Relaxed structures from a DFT study of SiH3N(CH3)2 adsorbed on Si-terminated Mo3Si(110) precovered with 3.0 CO per nm²

They can include metastable forms and reference structures, such as a clean host or a free molecule. Learned potentials proposed many of the starting structures, and made any amorphous part.

A slab (C6H9Mo48NO4Si25), relaxed in rev-vdW-DF2 with the first 32 atoms held:
93
Lattice="11.9807 0 0 -3.9936 11.2955 0 0 0 27.5" pbc="T T F"
Si 5.99 0 6
Si 9.984 1.412 6
Si 1.997 2.824 6
Si 5.99 4.236 6
Si -1.997 5.648 6
Si 1.997 7.06 6
Si 5.99 8.472 6
Si -1.997 9.884 6
Mo 0.499 0.706 6.865
Mo 3.494 0.706 6.865
Mo -0.499 3.53 6.865
Mo 8.486 3.53 6.865
Mo 4.493 6.354 6.865
Mo 7.488 6.354 6.865
Mo 0.499 9.178 6.865
Mo 3.494 9.178 6.865
Mo 7.987 0.706 7.729
Mo 5.99 2.118 7.729
Mo 3.994 3.53 7.729
Mo 1.997 4.942 7.729
Mo 0 6.354 7.729
Mo -1.997 7.766 7.729
Mo 7.987 9.178 7.729
Mo 5.99 10.589 7.729
Mo 1.498 2.118 8.594
Mo 10.483 2.118 8.594
Mo 6.489 4.942 8.594
Mo 9.485 4.942 8.594
Mo 2.496 7.766 8.594
Mo 5.491 7.766 8.594
Mo -1.498 10.589 8.594
Mo 1.498 10.589 8.594
Si 4 1.42 9.441
Si 7.997 2.831 9.427
Si 0.001 4.24 9.432
Si 3.994 5.651 9.422
Si 7.99 7.065 9.44
Si 0.004 8.478 9.431
Si 3.996 9.884 9.435
Si -3.99 11.292 9.418
Mo 9.473 0.592 10.307
Mo 6.541 0.786 10.31
Mo 5.412 3.48 10.314
Mo 2.542 3.599 10.326
Mo 1.469 6.255 10.313
Mo -1.443 6.434 10.321
Mo -2.584 9.123 10.318
Mo 6.542 9.241 10.325
Mo 2.006 0.71 11.139
Mo -0.004 2.117 11.131
Mo 9.991 3.528 11.143
Mo 7.992 4.955 11.149
Mo 2.005 9.183 11.149
Mo 5.99 6.355 11.164
Mo 3.996 7.768 11.153
Mo -0.001 10.597 11.154
Mo 7.572 2.231 12.012
Mo -0.408 7.891 12.039
Mo 3.598 5.068 12.18
Mo 7.595 10.745 12.229
Mo 4.435 2.068 12.273
Mo 0.408 4.824 12.276
Mo 8.416 7.648 12.287
Mo 4.387 10.476 12.27
Si 6.014 0.09 12.677
Si 9.915 1.354 12.656
Si 1.987 2.857 12.664
Si 6.068 4.228 12.731
Si -1.953 5.703 12.676
Si 1.935 6.996 12.668
Si 6.045 8.555 12.677
Si -2.023 9.813 12.669
H 3.477 5.196 13.989
H 4.569 1.983 14.087
C 7.623 10.796 14.248
Si 4.07 3.614 14.253
C 0.462 4.966 14.289
C 8.625 7.726 14.289
C 4.364 10.628 14.284
N 5.803 4.235 14.697
H 5.265 6.293 14.761
H 6.681 2.313 14.947
C 6.672 3.294 15.444
O 0.496 5.018 15.446
C 5.829 5.565 15.357
H 6.869 5.907 15.447
O 8.715 7.757 15.447
O 4.344 10.694 15.441
O 7.651 10.848 15.404
H 7.7 3.687 15.473
H 3.369 3.461 15.562
H 5.387 5.491 16.364
H 6.3 3.176 16.474

A slab (C6H9Mo48NO4Si25), relaxed in rev-vdW-DF2 with the first 32 atoms held:
93
Lattice="11.9807 0 0 -3.9936 11.2955 0 0 0 27.5" pbc="T T F"
Si 5.99 0 6
Si 9.984 1.412 6
Si 1.997 2.824 6
Si 5.99 4.236 6
Si -1.997 5.648 6
Si 1.997 7.06 6
Si 5.99 8.472 6
Si -1.997 9.884 6
Mo 0.499 0.706 6.865
Mo 3.494 0.706 6.865
Mo -0.499 3.53 6.865
Mo 8.486 3.53 6.865
Mo 4.493 6.354 6.865
Mo 7.488 6.354 6.865
Mo 0.499 9.178 6.865
Mo 3.494 9.178 6.865
Mo 7.987 0.706 7.729
Mo 5.99 2.118 7.729
Mo 3.994 3.53 7.729
Mo 1.997 4.942 7.729
Mo 0 6.354 7.729
Mo -1.997 7.766 7.729
Mo 7.987 9.178 7.729
Mo 5.99 10.589 7.729
Mo 1.498 2.118 8.594
Mo 10.483 2.118 8.594
Mo 6.489 4.942 8.594
Mo 9.485 4.942 8.594
Mo 2.496 7.766 8.594
Mo 5.491 7.766 8.594
Mo -1.498 10.589 8.594
Mo 1.498 10.589 8.594
Si 3.988 1.403 9.425
Si 7.995 2.826 9.427
Si -0.008 4.24 9.43
Si 3.98 5.648 9.432
Si 7.986 7.056 9.437
Si -0.004 8.476 9.434
Si 4.01 9.882 9.423
Si -3.986 11.293 9.434
Mo 9.476 0.597 10.318
Mo 6.592 0.769 10.309
Mo 5.398 3.469 10.304
Mo 2.517 3.628 10.311
Mo 1.435 6.295 10.327
Mo -1.457 6.435 10.318
Mo -2.547 9.107 10.325
Mo 6.556 9.241 10.324
Mo 5.975 6.337 11.149
Mo 3.998 7.761 11.146
Mo 2.011 9.2 11.127
Mo 0.016 10.599 11.147
Mo 2.004 0.71 11.155
Mo 0.007 2.125 11.157
Mo 9.977 3.519 11.153
Mo 7.964 4.922 11.151
Mo 4.439 2.021 12.04
Mo 7.542 2.22 12.067
Mo 0.405 4.808 12.186
Mo 3.512 5.031 12.261
Mo 8.381 7.611 12.253
Mo -0.403 7.902 12.259
Mo 4.399 10.449 12.264
Mo 7.592 10.719 12.253
Si 6.027 0.075 12.675
Si 9.906 1.336 12.672
Si 2.037 2.766 12.735
Si 5.913 4.162 12.691
Si -1.952 5.705 12.652
Si 1.967 7.073 12.657
Si 6.028 8.522 12.665
Si -2.038 9.812 12.668
H 0.282 4.892 13.998
H 3.68 4.942 14.072
Si 1.968 4.866 14.249
C 8.359 7.577 14.272
C -0.41 7.81 14.271
C 4.318 10.567 14.28
C 7.514 10.641 14.26
N 1.947 3.031 14.701
H -0.171 2.837 14.763
H 4.053 2.84 14.944
C 3.126 2.53 15.448
C 0.704 2.581 15.375
O 8.335 7.531 15.428
O -0.405 7.767 15.43
O 4.265 10.604 15.436
O 7.48 10.603 15.42
H 3.096 1.431 15.491
H 0.738 1.493 15.514
H 1.88 5.581 15.559
H 0.618 3.066 16.361
H 3.117 2.932 16.474

A slab (C6H9Mo48NO4Si25), relaxed in rev-vdW-DF2 with the first 32 atoms held:
93
Lattice="11.9807 0 0 -3.9936 11.2955 0 0 0 27.5" pbc="T T F"
Si 5.99 0 6
Si 9.984 1.412 6
Si 1.997 2.824 6
Si 5.99 4.236 6
Si -1.997 5.648 6
Si 1.997 7.06 6
Si 5.99 8.472 6
Si -1.997 9.884 6
Mo 0.499 0.706 6.865
Mo 3.494 0.706 6.865
Mo -0.499 3.53 6.865
Mo 8.486 3.53 6.865
Mo 4.493 6.354 6.865
Mo 7.488 6.354 6.865
Mo 0.499 9.178 6.865
Mo 3.494 9.178 6.865
Mo 7.987 0.706 7.729
Mo 5.99 2.118 7.729
Mo 3.994 3.53 7.729
Mo 1.997 4.942 7.729
Mo 0 6.354 7.729
Mo -1.997 7.766 7.729
Mo 7.987 9.178 7.729
Mo 5.99 10.589 7.729
Mo 1.498 2.118 8.594
Mo 10.483 2.118 8.594
Mo 6.489 4.942 8.594
Mo 9.485 4.942 8.594
Mo 2.496 7.766 8.594
Mo 5.491 7.766 8.594
Mo -1.498 10.589 8.594
Mo 1.498 10.589 8.594
Si 11.972 0.012 9.423
Si 4.001 1.406 9.425
Si 7.993 2.838 9.444
Si -0.003 4.224 9.432
Si 4.004 5.641 9.427
Si 7.974 7.06 9.438
Si 0.007 8.469 9.421
Si 3.992 9.887 9.439
Mo 9.387 0.662 10.318
Mo 6.538 0.785 10.318
Mo 5.454 3.449 10.327
Mo 2.602 3.577 10.311
Mo 1.477 6.242 10.303
Mo -1.474 6.448 10.319
Mo -2.561 9.094 10.279
Mo 6.534 9.26 10.329
Mo 1.989 0.695 11.133
Mo 5.994 6.35 11.138
Mo 3.993 7.756 11.148
Mo -0.007 10.575 11.136
Mo -0.006 2.128 11.151
Mo 9.992 3.568 11.179
Mo 8.003 4.964 11.161
Mo 1.997 9.156 11.152
Mo -0.441 7.834 12.032
Mo 7.567 10.718 12.028
Mo 0.442 4.868 12.052
Mo 4.376 1.953 12.223
Mo 7.559 2.239 12.266
Mo 3.6 5.07 12.264
Mo 8.392 7.672 12.276
Mo 4.415 10.448 12.278
Si -2.053 9.801 12.647
Si 6.037 0.042 12.654
Si 9.934 1.331 12.672
Si 2.028 2.917 12.652
Si 5.955 4.177 12.681
Si 1.939 6.995 12.678
Si 6.026 8.504 12.69
Si -1.94 5.718 12.807
H 8.78 8.184 13.904
C 4.241 1.917 14.241
C 7.377 2.072 14.262
C 3.487 5.079 14.281
C 4.577 10.416 14.293
Si 8.098 6.609 14.549
H 7.106 5.472 14.641
H 9.002 3.729 14.757
N 9.743 5.7 14.756
H -1.169 7.523 15.04
O 4.148 1.871 15.393
O 7.277 1.971 15.414
H -1.305 3.894 15.351
C 9.672 4.349 15.356
O 3.442 5.099 15.438
H -0.246 6.042 15.418
O 4.639 10.386 15.448
C -1.236 6.52 15.485
H 7.977 7.336 15.859
H 9.298 4.407 16.39
H -1.538 6.611 16.54

A slab (C6H9Mo48NO4Si25), relaxed in rev-vdW-DF2 with the first 32 atoms held:
93
Lattice="11.9807 0 0 -3.9936 11.2955 0 0 0 27.5" pbc="T T F"
Si 5.99 0 6
Si 9.984 1.412 6
Si 1.997 2.824 6
Si 5.99 4.236 6
Si -1.997 5.648 6
Si 1.997 7.06 6
Si 5.99 8.472 6
Si -1.997 9.884 6
Mo 0.499 0.706 6.865
Mo 3.494 0.706 6.865
Mo -0.499 3.53 6.865
Mo 8.486 3.53 6.865
Mo 4.493 6.354 6.865
Mo 7.488 6.354 6.865
Mo 0.499 9.178 6.865
Mo 3.494 9.178 6.865
Mo 7.987 0.706 7.729
Mo 5.99 2.118 7.729
Mo 3.994 3.53 7.729
Mo 1.997 4.942 7.729
Mo 0 6.354 7.729
Mo -1.997 7.766 7.729
Mo 7.987 9.178 7.729
Mo 5.99 10.589 7.729
Mo 1.498 2.118 8.594
Mo 10.483 2.118 8.594
Mo 6.489 4.942 8.594
Mo 9.485 4.942 8.594
Mo 2.496 7.766 8.594
Mo 5.491 7.766 8.594
Mo -1.498 10.589 8.594
Mo 1.498 10.589 8.594
Si -0.003 0.013 9.426
Si 3.995 1.403 9.437
Si 7.986 2.832 9.437
Si 0.003 4.224 9.429
Si 4.001 5.645 9.435
Si 7.975 7.058 9.423
Si 0.012 8.473 9.423
Si 3.986 9.888 9.437
Mo 9.39 0.658 10.314
Mo 6.529 0.782 10.323
Mo 5.452 3.455 10.324
Mo 2.593 3.579 10.309
Mo 1.471 6.244 10.316
Mo -1.432 6.445 10.313
Mo -2.562 9.086 10.313
Mo 6.517 9.288 10.316
Mo 1.987 0.684 11.149
Mo 9.992 3.551 11.148
Mo -0.001 2.119 11.153
Mo 8.006 4.973 11.154
Mo 6.002 6.378 11.165
Mo 3.994 7.767 11.152
Mo 1.986 9.155 11.16
Mo -0.018 10.558 11.151
Mo 0.442 4.852 12.079
Mo 8.444 7.72 12.122
Mo -0.454 7.813 12.119
Mo 7.549 10.686 12.07
Mo 4.391 1.965 12.235
Mo 7.583 2.265 12.242
Mo 3.594 5.07 12.265
Mo 4.396 10.458 12.268
Si 6.031 0.052 12.665
Si 9.94 1.335 12.666
Si 2.041 2.907 12.654
Si 5.953 4.183 12.667
Si -1.946 5.717 12.69
Si 1.944 6.995 12.689
Si 6.046 8.535 12.685
Si -2.046 9.814 12.69
C 4.332 1.944 14.256
C 7.545 2.242 14.262
C 3.525 5.072 14.287
C 4.503 10.449 14.29
H 10.34 3.46 14.953
H 0.566 2.427 15.141
O 4.283 1.913 15.412
O 7.524 2.231 15.419
O 3.514 5.082 15.443
O 4.548 10.432 15.445
C 10.439 3.818 15.996
H 9.883 4.765 16.08
C 0.644 2.8 16.18
N -0.139 4.018 16.328
H 1.705 2.993 16.395
H 9.943 3.07 16.646
H 0.298 1.981 16.846
H -0.459 6.387 17.372
Si 0.236 5.096 17.644
H 1.713 5.267 17.68
H -0.223 4.595 18.984

A slab (C4Mo48O4Si24), relaxed in rev-vdW-DF2 with the first 32 atoms held:
80
Lattice="11.9807 0 0 -3.9936 11.2955 0 0 0 27.5" pbc="T T F"
Si 5.99 0 6
Si 9.984 1.412 6
Si 1.997 2.824 6
Si 5.99 4.236 6
Si -1.997 5.648 6
Si 1.997 7.06 6
Si 5.99 8.472 6
Si -1.997 9.884 6
Mo 0.499 0.706 6.865
Mo 3.494 0.706 6.865
Mo -0.499 3.53 6.865
Mo 8.486 3.53 6.865
Mo 4.493 6.354 6.865
Mo 7.488 6.354 6.865
Mo 0.499 9.178 6.865
Mo 3.494 9.178 6.865
Mo 7.987 0.706 7.729
Mo 5.99 2.118 7.729
Mo 3.994 3.53 7.729
Mo 1.997 4.942 7.729
Mo 0 6.354 7.729
Mo -1.997 7.766 7.729
Mo 7.987 9.178 7.729
Mo 5.99 10.589 7.729
Mo 1.498 2.118 8.594
Mo 10.483 2.118 8.594
Mo 6.489 4.942 8.594
Mo 9.485 4.942 8.594
Mo 2.496 7.766 8.594
Mo 5.491 7.766 8.594
Mo -1.498 10.589 8.594
Mo 1.498 10.589 8.594
Si 0.009 0.002 9.438
Si 3.996 1.4 9.425
Si 8.001 2.825 9.428
Si -0.014 4.235 9.428
Si 3.992 5.66 9.425
Si 7.978 7.058 9.438
Si -0.007 8.479 9.437
Si 4.001 9.876 9.437
Mo 9.471 0.598 10.313
Mo 6.584 0.768 10.317
Mo 5.427 3.437 10.312
Mo 2.561 3.623 10.312
Mo 1.404 6.292 10.317
Mo -1.483 6.462 10.313
Mo -2.553 9.114 10.32
Mo 6.547 9.241 10.32
Mo 0.018 2.135 11.148
Mo 7.97 4.926 11.149
Mo 1.998 9.178 11.148
Mo 2.02 0.733 11.151
Mo 9.984 3.531 11.157
Mo 5.968 6.328 11.152
Mo 3.978 7.75 11.16
Mo 0.017 10.606 11.16
Mo 4.461 2.059 12.115
Mo 7.556 2.207 12.068
Mo 0.431 4.853 12.068
Mo 3.527 5 12.115
Mo 8.378 7.625 12.237
Mo 7.599 10.734 12.235
Mo -0.407 7.901 12.265
Mo 4.403 10.455 12.265
Si 6.031 0.07 12.685
Si 9.923 1.344 12.66
Si 2.047 2.893 12.687
Si 5.941 4.168 12.688
Si -1.935 5.718 12.661
Si 1.958 6.99 12.684
Si 6.029 8.53 12.662
Si -2.034 9.826 12.661
C 8.377 7.617 14.261
C -0.358 7.798 14.287
C 4.367 10.555 14.288
C 7.612 10.77 14.258
O 8.369 7.599 15.417
O -0.327 7.765 15.442
O 4.344 10.586 15.443
O 7.63 10.809 15.413
